First-principles data

SiHF3_ads → SiHF2_ads + F_ads on silicon-terminated Mo3Si(110); r2SCAN+rVV10//rev-vdW-DF2 (remark: not checked against measurements); reaction energy E_rxn, non-interacting separate adsorbates: 0.17 eV